Compound  Symmetry  Functional  Computed band gap [eV]
BeSiO3  No. 40  r²SCAN  5.76